DFT results

DFT-r2SCAN predicts that Sn5GaNiY2 in Amm2, no. 38 has a volumetric mass density of 6.97 g/cm3, a ΔE vs. competing phases of 44 meV/atom, an energy of cohesion of 4.04 eV atom⁻¹ and a density of states at the Fermi level of 0.35 per eV per atom.
DFT-r2SCAN predicts that Al3PdY3Ge2 in P-62m, no. 189 has a volumetric mass density of 5.57 g/cm3, a ΔE vs. competing phases of -24 meV/atom, an energy of cohesion of 4.78 eV atom⁻¹ and a density of states at the Fermi level of 0.37 per eV per atom.